Calculated properties

crystal  space group  functional  remark  enthalpy of formation [eV per atom]
InBiSe2  R-3m  r2SCAN  -  -0.43
monoclinic Ba₂LuInO₅  Cm, #8  PBEsol  -  -2.63
Y3Au2Ga  P4/mmm  r2SCAN  -  -0.85
orthorhombic YLuLa₆O₂  Pmma, #51  HSE06  doubtful: it includes the strain energy of another functional's geometry  -1.16
PtAg4  I4/m  SOGGA  doubtful: it includes the strain energy of another functional's geometry  0.03
orthorhombic LaYCu₄Si₄  Cmmm, #65  HSE06  -  -0.62
monoclinic CaAg₂ZnF₈  C2/m, #12  LDA  doubtful: it includes the strain energy of another functional's geometry  -2.31
monoclinic Ti₂RhSi₂  C2/m, #12  vdW-DF2  -  -0.57
Cu2SiSe3  Cmc21  LDA  doubtful: it includes the strain energy of another functional's geometry  -0.16
monoclinic Zn₇S₃Te₃Se  Cm, #8  PBEsol  -  -0.57
monoclinic Y₆SbTe₃S₂  C2/m, #12  HSE06  doubtful: it includes the strain energy of another functional's geometry  -1.74
rhombohedral Be₆NiZn  R3̄m, #166  PBEsol  -  -0.09
SrMgGe3  Cmcm  optB88-vdW  doubtful: it includes the strain energy of another functional's geometry  -0.40
monoclinic GaAl₂P₃  Cc, #9  PET-OMAD-S (machine-learned potential)  -  -0.51
rhombohedral Ru₃Rh₃Co₂  R3̄m, #166  PBEsol  -  0.11
monoclinic Ag₃Zn₃Al₂  C2/m, #12  HSE06  doubtful: it includes the strain energy of another functional's geometry  0.00
tetragonal MgAu₂Bi  P4/mmm, #123  LDA  doubtful: it includes the strain energy of another functional's geometry  -0.29
orthorhombic CaFe₂C₂  Fddd, #70  r2SCAN  doubtful: it includes the strain energy of another functional's geometry  -0.06
Y3ScAl4O12  Pm  rMS-RPBEl  doubtful: it includes the strain energy of another functional's geometry  -3.18
orthorhombic CaAg₂SiSe₄  I222, #23  HSE06  -  -0.80
orthorhombic CoCrP₂  Pmc2₁, #26  r2SCAN  -  -0.51
monoclinic V₅S₈  C2/m, #12  PBEsol  -  -1.05
tetragonal Nb₃Se₂  I4/mmm, #139  rVV10  -  -0.56
tetragonal BeAg₂SnTe₄  I4̄, #82  PBEsol  -  -0.15
trigonal AgSbGa₂S₅  P3m1, #156  r2SCAN+D3(BJ)  doubtful: it includes the strain energy of another functional's geometry  -0.50
monoclinic Ca₂Cu₂Ga  C2/c, #15  r2SCAN+D3(BJ)  -  -0.28
orthorhombic WPt₃  Pmmn, #59  HSE06  doubtful: it includes the strain energy of another functional's geometry  -0.34
tetragonal BaZn₂Si₂  I4/mmm, #139  HSE06  doubtful: it includes the strain energy of another functional's geometry  -0.32
orthorhombic RuCrO₄  Cmmm, #65  optB86b-vdW  doubtful: it includes the strain energy of another functional's geometry  -1.62
cubic Nb₄Ru₈LiIn₃  Pm3̄m, #221  PET-MAD-S 1.6 (machine-learned potential)  -  -0.34
monoclinic Sc₈As₄SbPSe₂  C2/m, #12  PET-MAD-S 1.6 (machine-learned potential)  -  -1.63
TaV3Ir2Co4  Amm2  SCAN+rVV10  doubtful: it includes the strain energy of another functional's geometry  -0.27